First-principles data

When the gas-phase insertion reaction of SiH₂ with SiH(CH₃)₃ giving CH₃SiH₂SiH(CH₃)CH₃ is calculated with transition-state theory with Eckart tunneling on PW6B95-D3(BJ)//ωB97X-D3(BJ) (remark: the same calculation in ωB97M-V missed its lab check on rates; may be far slower at low pressure), the log10 rate constant (cm3 molecule-1 s-1, 100 °C, high-P limit) is -18.2, the log10 rate constant (cm3 molecule-1 s-1, 200 °C, high-P limit) is -17.3, the log10 rate constant (cm3 molecule-1 s-1, 300 °C, high-P limit) is -16.7 and the log10 rate constant (cm3 molecule-1 s-1, 400 °C, high-P limit) is -16.2.

When the gas-phase ligand exchange NbI5 + Si2H6 → NbHI4 + SiH3SiH2I is calculated with transition-state theory with Eckart tunneling on PW6B95-D3(BJ)//ωB97X-D3(BJ) (remark: not checked against measurements), the log10 rate constant (cm3 molecule-1 s-1, 100 °C, high-P limit) is -21.2, the log10 rate constant (cm3 molecule-1 s-1, 200 °C, high-P limit) is -19.8, the log10 rate constant (cm3 molecule-1 s-1, 300 °C, high-P limit) is -19.0 and the log10 rate constant (cm3 molecule-1 s-1, 400 °C, high-P limit) is -18.3.

When the gas-phase oxidative addition Rh(acac) + N2H4 → Rh(acac)(NH2)2 (acac: acetylacetonate) is calculated with transition-state theory with Eckart tunneling on PW6B95-D3(BJ)//ωB97X-D3(BJ) (remark: the same calculation in ωB97M-V missed its lab check on rates; a ground state's spin is unsure; may be far slower at low pressure), the log10 rate constant (cm3 molecule-1 s-1, 100 °C, high-P limit) is -15.5, the log10 rate constant (cm3 molecule-1 s-1, 200 °C, high-P limit) is -15.2, the log10 rate constant (cm3 molecule-1 s-1, 300 °C, high-P limit) is -15.0 and the log10 rate constant (cm3 molecule-1 s-1, 400 °C, high-P limit) is -14.8.

We ran transition-state theory with Eckart tunneling on PBE0-D3(BJ)//ωB97X-D3(BJ) on the metathesis reaction Rh(CH₂CHCH₂)(CO)₂ + Al(CH₃)₃ → Rh(CH₃)(CO)₂ + Al(CH₂CHCH₂)(CH₃)₂ in the gas phase (remark: not checked against measurements; in ωB97M-V at 300 °C it's limited by the products' separation, so only an upper bound) and found that its log10 rate constant (cm3 molecule-1 s-1, 100 °C, high-P limit) is -29.1, its log10 rate constant (cm3 molecule-1 s-1, 200 °C, high-P limit) is -24.6, its log10 rate constant (cm3 molecule-1 s-1, 300 °C, high-P limit) is -21.6 and its log10 rate constant (cm3 molecule-1 s-1, 400 °C, high-P limit) is -19.5.

We ran transition-state theory with Eckart tunneling on PW6B95-D3(BJ)//ωB97X-D3(BJ) on the gas-phase ligand exchange TiBr4 + Al(C2H5)3 → Ti(C2H5)Br3 + Al(C2H5)2Br (remark: not checked against measurements; overstated, as the saddle lies below the reactants) and found that its log10 rate constant (cm3 molecule-1 s-1, 100 °C, high-P limit) is -12.5, its log10 rate constant (cm3 molecule-1 s-1, 200 °C, high-P limit) is -13.2, its log10 rate constant (cm3 molecule-1 s-1, 300 °C, high-P limit) is -13.6 and its log10 rate constant (cm3 molecule-1 s-1, 400 °C, high-P limit) is -13.9.

We ran transition-state theory with Eckart tunneling on r2SCAN-D4//ωB97X-D3(BJ) on the homogeneous gas reaction RuO₄ + SiH₂Cl₂ → RuO₃(SiH₂ClO)Cl (addition route) (remark: not checked against measurements; may be far slower at low pressure) and found that its log10 rate constant (cm3 molecule-1 s-1, 100 °C, high-P limit) is -28.3, its log10 rate constant (cm3 molecule-1 s-1, 200 °C, high-P limit) is -25.2, its log10 rate constant (cm3 molecule-1 s-1, 300 °C, high-P limit) is -23.2 and its log10 rate constant (cm3 molecule-1 s-1, 400 °C, high-P limit) is -21.8.

We ran transition-state theory with Eckart tunneling on r2SCAN-D4//ωB97X-D3(BJ) on the gas-phase reaction Si(CH3)2(N(CH3)2)2 + Si(OH)2(OSiH3)2 → Si(CH3)2(N(CH3)2)(OSi(OH)(OSiH3)2) + HN(CH3)2 (second reactant: a molecular model of a geminal silanol; surface modeled: silica) (remark: not checked against measurements; part of the path wasn't followed, so the barrier may be higher) and found that its log10 rate constant (cm3 molecule-1 s-1, 100 °C, high-P limit) is -21.7, its log10 rate constant (cm3 molecule-1 s-1, 200 °C, high-P limit) is -20.9, its log10 rate constant (cm3 molecule-1 s-1, 300 °C, high-P limit) is -20.4 and its log10 rate constant (cm3 molecule-1 s-1, 400 °C, high-P limit) is -20.0.

We ran transition-state theory with Eckart tunneling on PBE0-D3(BJ)//ωB97X-D3(BJ) on the gas-phase abstraction Pt(CH3)2(cod) + OH → Pt(cyclo[CH2CH2CHCHCH2CHCHCH])(CH3)2 + H2O (cod: 1,5-cyclooctadiene) (remark: not checked against measurements; overstated, as the saddle lies below the reactants) and found that its log10 rate constant (cm3 molecule-1 s-1, 100 °C, high-P limit) is -9.6, its log10 rate constant (cm3 molecule-1 s-1, 200 °C, high-P limit) is -10.1, its log10 rate constant (cm3 molecule-1 s-1, 300 °C, high-P limit) is -10.5 and its log10 rate constant (cm3 molecule-1 s-1, 400 °C, high-P limit) is -10.8.

When the formation of Co(SiH₂Cl)Cl(CO)₃ from Co(CO)₃ and SiH₂Cl₂ by gas-phase oxidative addition is calculated with transition-state theory with Eckart tunneling on PW6B95-D3(BJ)//ωB97X-D3(BJ) (remark: the same calculation in ωB97M-V missed its lab check on rates; may be far slower at low pressure), the log10 rate constant (cm3 molecule-1 s-1, 100 °C, high-P limit) is -15.8, the log10 rate constant (cm3 molecule-1 s-1, 200 °C, high-P limit) is -15.6, the log10 rate constant (cm3 molecule-1 s-1, 300 °C, high-P limit) is -15.4 and the log10 rate constant (cm3 molecule-1 s-1, 400 °C, high-P limit) is -15.3.

We ran transition-state theory with Eckart tunneling on r2SCAN-D4//ωB97X-D3(BJ) on the reaction RhCl(CO)₂(g) + SiH₄(g) → Rh(SiH₃)(CO)₂(g) + HCl(g) (remark: not checked against measurements) and found that its log10 rate constant (cm3 molecule-1 s-1, 100 °C, high-P limit) is -14.4, its log10 rate constant (cm3 molecule-1 s-1, 200 °C, high-P limit) is -13.7, its log10 rate constant (cm3 molecule-1 s-1, 300 °C, high-P limit) is -13.5 and its log10 rate constant (cm3 molecule-1 s-1, 400 °C, high-P limit) is -13.3.

We ran transition-state theory with Eckart tunneling on PBE0-D3(BJ)//ωB97X-D3(BJ) on the gas-phase protolysis MoO2Cl2 + HN(CH3)2 → MoO2(N(CH3)2)Cl + HCl (remark: the same calculation in ωB97M-V missed its lab check on rates) and found that its log10 rate constant (cm3 molecule-1 s-1, 100 °C, high-P limit) is -18.8, its log10 rate constant (cm3 molecule-1 s-1, 200 °C, high-P limit) is -17.9, its log10 rate constant (cm3 molecule-1 s-1, 300 °C, high-P limit) is -17.3 and its log10 rate constant (cm3 molecule-1 s-1, 400 °C, high-P limit) is -16.8.

When the metathesis reaction Ti(CH₃)Cl₃ + BH₃ → TiHCl₃ + BH₂CH₃ in the gas phase is calculated with transition-state theory with Eckart tunneling on PBE0-D3(BJ)//ωB97X-D3(BJ) (remark: not checked against measurements; part of the path wasn't followed, so the barrier may be higher; overstated, as the saddle lies below the reactants; the pair may be trapped as a complex), the log10 rate constant (cm3 molecule-1 s-1, 100 °C, high-P limit) is -13.2, the log10 rate constant (cm3 molecule-1 s-1, 200 °C, high-P limit) is -13.0, the log10 rate constant (cm3 molecule-1 s-1, 300 °C, high-P limit) is -12.9 and the log10 rate constant (cm3 molecule-1 s-1, 400 °C, high-P limit) is -12.8.

When the gas-phase reaction Ru(C2H5)Cp(CO)2 + Si(OH)(CH3)(OSiH3)2 → Ru(OSi(CH3)(OSiH3)2)Cp(CO)2 + C2H6 (second reactant: a molecular model of a silanol beside a methyl; surface modeled: a low-k organosilicate) is calculated with transition-state theory with Eckart tunneling on r2SCAN-D4//ωB97X-D3(BJ) (remark: not checked against measurements), the log10 rate constant (cm3 molecule-1 s-1, 100 °C, high-P limit) is -45.4, the log10 rate constant (cm3 molecule-1 s-1, 200 °C, high-P limit) is -39.5, the log10 rate constant (cm3 molecule-1 s-1, 300 °C, high-P limit) is -35.6 and the log10 rate constant (cm3 molecule-1 s-1, 400 °C, high-P limit) is -32.8.

When the gas-phase addition Nb((CH3)3CN)(N(CH3)2)3 + HCl → Nb((CH3)3CNH)(N(CH3)2)3Cl is calculated with transition-state theory with Eckart tunneling on r2SCAN-D4//ωB97X-D3(BJ) (remark: not checked against measurements; overstated, as the saddle lies below the reactants; may be far slower at low pressure), the log10 rate constant (cm3 molecule-1 s-1, 100 °C, high-P limit) is -9.4, the log10 rate constant (cm3 molecule-1 s-1, 200 °C, high-P limit) is -9.4, the log10 rate constant (cm3 molecule-1 s-1, 300 °C, high-P limit) is -9.4 and the log10 rate constant (cm3 molecule-1 s-1, 400 °C, high-P limit) is -9.6.

When the gas-phase addition Mo((CH3)3CN)2(N(CH3)2)2 + H2 → MoH((CH3)3CNH)((CH3)3CN)(N(CH3)2)2 is calculated with transition-state theory with Eckart tunneling on PW6B95-D3(BJ)//ωB97X-D3(BJ) (remark: not checked against measurements; may be far slower at low pressure), the log10 rate constant (cm3 molecule-1 s-1, 100 °C, high-P limit) is -34.7, the log10 rate constant (cm3 molecule-1 s-1, 200 °C, high-P limit) is -30.3, the log10 rate constant (cm3 molecule-1 s-1, 300 °C, high-P limit) is -27.4 and the log10 rate constant (cm3 molecule-1 s-1, 400 °C, high-P limit) is -25.2.

When the gas-phase protolysis HfCl4 + N2H4 → Hf(NH2NH)Cl3 + HCl is calculated with transition-state theory with Eckart tunneling on PW6B95-D3(BJ)//ωB97X-D3(BJ) (remark: the same calculation in ωB97M-V missed its lab check on rates), the log10 rate constant (cm3 molecule-1 s-1, 100 °C, high-P limit) is -16.4, the log10 rate constant (cm3 molecule-1 s-1, 200 °C, high-P limit) is -15.8, the log10 rate constant (cm3 molecule-1 s-1, 300 °C, high-P limit) is -15.4 and the log10 rate constant (cm3 molecule-1 s-1, 400 °C, high-P limit) is -15.1.

When the gas-phase abstraction Ir(EtCp)(chd) + CH3 → Ir(cyclo[C(CHCH3)CHCHCHCH])(chd) + CH4 (chd: 1,3-cyclohexadiene) is calculated with transition-state theory with Eckart tunneling on PBE0-D3(BJ)//ωB97X-D3(BJ) (remark: not checked against measurements), the log10 rate constant (cm3 molecule-1 s-1, 100 °C, high-P limit) is -16.0, the log10 rate constant (cm3 molecule-1 s-1, 200 °C, high-P limit) is -15.5, the log10 rate constant (cm3 molecule-1 s-1, 300 °C, high-P limit) is -15.1 and the log10 rate constant (cm3 molecule-1 s-1, 400 °C, high-P limit) is -14.8.

We ran transition-state theory with Eckart tunneling on PBE0-D3(BJ)//ωB97X-D3(BJ) on the gas-phase abstraction pathway from NbCl₅ + H to NbCl₄ + HCl (remark: not checked against measurements) and found that its log10 rate constant (cm3 molecule-1 s-1, 100 °C, high-P limit) is -10.5, its log10 rate constant (cm3 molecule-1 s-1, 200 °C, high-P limit) is -10.4, its log10 rate constant (cm3 molecule-1 s-1, 300 °C, high-P limit) is -10.2 and its log10 rate constant (cm3 molecule-1 s-1, 400 °C, high-P limit) is -10.1.

We ran transition-state theory with Eckart tunneling on r2SCAN-D4//ωB97X-D3(BJ) on gas-phase ligand exchange between Si(CH₃)₃(N(CH₃)₂) and BH₃ to give SiH(CH₃)₂(N(CH₃)₂) and BH₂CH₃ (remark: not checked against measurements) and found that its log10 rate constant (cm3 molecule-1 s-1, 100 °C, high-P limit) is -18.9, its log10 rate constant (cm3 molecule-1 s-1, 200 °C, high-P limit) is -18.0, its log10 rate constant (cm3 molecule-1 s-1, 300 °C, high-P limit) is -17.4 and its log10 rate constant (cm3 molecule-1 s-1, 400 °C, high-P limit) is -16.9.

We ran transition-state theory with Eckart tunneling on ωB97M-V//ωB97X-D3(BJ) on the gas-phase abstraction reaction of IrCl₃ with SiH₃ to give IrCl₂ and SiH₃Cl (remark: not checked against measurements; in ωB97M-V at 300 °C it's limited by collisions, so only an upper bound; overstated, as the saddle lies below the reactants; strong spin-orbit coupling is left out) and found that its log10 rate constant (cm3 molecule-1 s-1, 100 °C, high-P limit) is -9.4, its log10 rate constant (cm3 molecule-1 s-1, 200 °C, high-P limit) is -9.3, its log10 rate constant (cm3 molecule-1 s-1, 300 °C, high-P limit) is -9.3 and its log10 rate constant (cm3 molecule-1 s-1, 400 °C, high-P limit) is -9.3.

We ran transition-state theory with Eckart tunneling on r2SCAN-D4//ωB97X-D3(BJ) on the reaction SiH₂I₂(g) + SiH₄(g) → SiH₃SiHI₂(g) + H₂(g) (remark: not checked against measurements) and found that its log10 rate constant (cm3 molecule-1 s-1, 100 °C, high-P limit) is -46.7, its log10 rate constant (cm3 molecule-1 s-1, 200 °C, high-P limit) is -39.7, its log10 rate constant (cm3 molecule-1 s-1, 300 °C, high-P limit) is -35.0 and its log10 rate constant (cm3 molecule-1 s-1, 400 °C, high-P limit) is -31.6.

We ran transition-state theory with Eckart tunneling on r2SCAN-D4//ωB97X-D3(BJ) on the gas-phase ligand exchange Cu(acac)2 + SiH2Cl2 → CuH(acac) + SiHCl2OC(CH3)(CHC(CH3)(O)) (acac: acetylacetonate) (remark: not checked against measurements) and found that its log10 rate constant (cm3 molecule-1 s-1, 100 °C, high-P limit) is -22.6, its log10 rate constant (cm3 molecule-1 s-1, 200 °C, high-P limit) is -21.1, its log10 rate constant (cm3 molecule-1 s-1, 300 °C, high-P limit) is -20.2 and its log10 rate constant (cm3 molecule-1 s-1, 400 °C, high-P limit) is -19.5.

We ran transition-state theory with Eckart tunneling on ωB97M-V//ωB97X-D3(BJ) on the gas-phase abstraction TiCpCl3 + H → TiCpCl2 + HCl (remark: not checked against measurements) and found that its log10 rate constant (cm3 molecule-1 s-1, 100 °C, high-P limit) is -14.7, its log10 rate constant (cm3 molecule-1 s-1, 200 °C, high-P limit) is -13.9, its log10 rate constant (cm3 molecule-1 s-1, 300 °C, high-P limit) is -13.4 and its log10 rate constant (cm3 molecule-1 s-1, 400 °C, high-P limit) is -13.0.

We ran transition-state theory with Eckart tunneling on r2SCAN-D4//ωB97X-D3(BJ) on the gas-phase reaction Si(CH3)2(N(CH3)2)2 + SiH3NHSiH3 → Si(CH3)2(N(CH3)2)(N(SiH3)2) + HN(CH3)2 (second reactant: a molecular model of an imide bridge; surface modeled: silicon nitride) (remark: not checked against measurements) and found that its log10 rate constant (cm3 molecule-1 s-1, 100 °C, high-P limit) is -32.4, its log10 rate constant (cm3 molecule-1 s-1, 200 °C, high-P limit) is -29.1, its log10 rate constant (cm3 molecule-1 s-1, 300 °C, high-P limit) is -27.0 and its log10 rate constant (cm3 molecule-1 s-1, 400 °C, high-P limit) is -25.4.

When the gas-phase reaction Al(CH3CH(CH3)O)(CH3)2 + SiH(NH2)3 → AlH(CH3)2 + Si(NH2)3(OCH(CH3)2) (second reactant: a molecular model of a hydride on nitride; surface modeled: silicon nitride) is calculated with transition-state theory with Eckart tunneling on r2SCAN-D4//ωB97X-D3(BJ) (remark: not checked against measurements; overstated, as the saddle lies below the reactants), the log10 rate constant (cm3 molecule-1 s-1, 100 °C, high-P limit) is -15.9, the log10 rate constant (cm3 molecule-1 s-1, 200 °C, high-P limit) is -16.1, the log10 rate constant (cm3 molecule-1 s-1, 300 °C, high-P limit) is -16.3 and the log10 rate constant (cm3 molecule-1 s-1, 400 °C, high-P limit) is -16.3.

When the gas-phase protolysis Ir(C2H4)2Cp + HI → Ir(C2H4)2I + CpH is calculated with transition-state theory with Eckart tunneling on PBE0-D3(BJ)//ωB97X-D3(BJ) (remark: the same calculation in ωB97M-V missed its lab check on rates), the log10 rate constant (cm3 molecule-1 s-1, 100 °C, high-P limit) is -27.0, the log10 rate constant (cm3 molecule-1 s-1, 200 °C, high-P limit) is -24.3, the log10 rate constant (cm3 molecule-1 s-1, 300 °C, high-P limit) is -22.5 and the log10 rate constant (cm3 molecule-1 s-1, 400 °C, high-P limit) is -21.2.

When the reaction TiI₄(g) + SiHCl₃(g) → Ti(SiCl₃)I₃(g) + HI(g) is calculated with transition-state theory with Eckart tunneling on r2SCAN-D4//ωB97X-D3(BJ) (remark: not checked against measurements), the log10 rate constant (cm3 molecule-1 s-1, 100 °C, high-P limit) is -41.8, the log10 rate constant (cm3 molecule-1 s-1, 200 °C, high-P limit) is -35.9, the log10 rate constant (cm3 molecule-1 s-1, 300 °C, high-P limit) is -32.1 and the log10 rate constant (cm3 molecule-1 s-1, 400 °C, high-P limit) is -29.4.

We ran transition-state theory with Eckart tunneling on PBE0-D3(BJ)//ωB97X-D3(BJ) on the gas-phase ligand exchange Pt(MeCp)(CH3)3 + SiH2I2 → Pt(MeCp)(CH3)2I + SiH2ICH3 (remark: not checked against measurements; part of the path wasn't followed, so the barrier may be higher) and found that its log10 rate constant (cm3 molecule-1 s-1, 100 °C, high-P limit) is -34.2, its log10 rate constant (cm3 molecule-1 s-1, 200 °C, high-P limit) is -30.5, its log10 rate constant (cm3 molecule-1 s-1, 300 °C, high-P limit) is -28.1 and its log10 rate constant (cm3 molecule-1 s-1, 400 °C, high-P limit) is -26.4.

When the gas-phase protolysis WH2Cp2 + CH3OH → WH(CH3O)Cp2 + H2 is calculated with transition-state theory with Eckart tunneling on PBE0-D3(BJ)//ωB97X-D3(BJ) (remark: the same calculation in ωB97M-V missed its lab check on rates), the log10 rate constant (cm3 molecule-1 s-1, 100 °C, high-P limit) is -44.5, the log10 rate constant (cm3 molecule-1 s-1, 200 °C, high-P limit) is -38.2, the log10 rate constant (cm3 molecule-1 s-1, 300 °C, high-P limit) is -33.9 and the log10 rate constant (cm3 molecule-1 s-1, 400 °C, high-P limit) is -30.9.

When the gas-phase ligand exchange MoCp(CO)2(NO) + AlH3 → MoH(CO)2(NO) + AlH2Cp is calculated with transition-state theory with Eckart tunneling on PBE0-D3(BJ)//ωB97X-D3(BJ) (remark: not checked against measurements; in ωB97M-V at 300 °C it's limited by the products' separation, so only an upper bound; one step's saddle wasn't found in DFT), the log10 rate constant (cm3 molecule-1 s-1, 100 °C, high-P limit) is -37.9, the log10 rate constant (cm3 molecule-1 s-1, 200 °C, high-P limit) is -31.3, the log10 rate constant (cm3 molecule-1 s-1, 300 °C, high-P limit) is -26.9 and the log10 rate constant (cm3 molecule-1 s-1, 400 °C, high-P limit) is -23.8.

We ran transition-state theory with Eckart tunneling on PW6B95-D3(BJ)//ωB97X-D3(BJ) on the gas-phase abstraction Rh(C2H4)2(acac) + CH3 → Rh(CH3C(O)CHC(CH2)O)(C2H4)2 + CH4 (acac: acetylacetonate) (remark: not checked against measurements) and found that its log10 rate constant (cm3 molecule-1 s-1, 100 °C, high-P limit) is -16.1, its log10 rate constant (cm3 molecule-1 s-1, 200 °C, high-P limit) is -15.4, its log10 rate constant (cm3 molecule-1 s-1, 300 °C, high-P limit) is -15.0 and its log10 rate constant (cm3 molecule-1 s-1, 400 °C, high-P limit) is -14.6.

When the gas-phase protolysis SiHCl3 + N2H4 → SiHCl2NHNH2 + HCl is calculated with transition-state theory with Eckart tunneling on PBE0-D3(BJ)//ωB97X-D3(BJ) (remark: the same calculation in ωB97M-V missed its lab check on rates), the log10 rate constant (cm3 molecule-1 s-1, 100 °C, high-P limit) is -18.9, the log10 rate constant (cm3 molecule-1 s-1, 200 °C, high-P limit) is -17.9, the log10 rate constant (cm3 molecule-1 s-1, 300 °C, high-P limit) is -17.3 and the log10 rate constant (cm3 molecule-1 s-1, 400 °C, high-P limit) is -16.8.